{"formula": "Na3PaF7", "sg": "Cm", "xc": "DFT-r2SCAN", "absolute difference between majority- and minority-spin VBM energies [eV]": 5.34, "energy of the other spin channel's band edge above the conduction band minimum [eV]": 0.13}
{"formula": "HfCu₂Zn₅", "sg": "Immm", "xc": "DFT-r2SCAN", "average volume per atom [Å^3/atom]": 14.3}
{"formula": "brannerite-type MgV₂O₆", "xc": "r2SCAN+rVV10", "elastic stiffness constant C46 [GPa]": -24.7}
{"formula": "K₂Hg₂Bi", "sg": "Immm", "xc": "r2SCAN+rVV10", "ΔEf [eV per atom]": -0.37}
{"formula": "YFeF₅", "sg": "C2/c", "xc": "r2SCAN+U", "mean Fe spin moment together with the spin it induces in its surroundings [Bohr magnetons]": 4}
{"formula": "Ba₃Sr₂LaTe₆", "sg": "C2/m", "xc": "r2SCAN+rVV10", "ħω_p [eV]": 2.20, "root mean square (RMS) electron velocity on the Fermi surface [×10⁵ m/s]": 5.43, "resistivity–mean free path product (ρλ) [×10⁻¹⁶ Ω m²]": 56.7, "minimum plasma frequency [eV]": 1.88, "largest principal value of ωp [eV]": 2.39, "ρ × λ (best axis) [×10⁻¹⁶ Ω m²]": 49.8}
{"formula": "Li₅VO₄", "sg": "P1̄", "xc": "DFT-HSE06", "theoretical band gap [eV]": 3.16}
{"formula": "Ho₂OsGe₂", "sg": "C2/m", "xc": "DFT-r2SCAN", "σ_abs/V for a small spherical nanoparticle in water at λ = 400–700 nm [μm²/μm³]": 12, "σ_abs/V for a small spherical nanoparticle in water at λ = 700–1350 nm [μm²/μm³]": 5.0}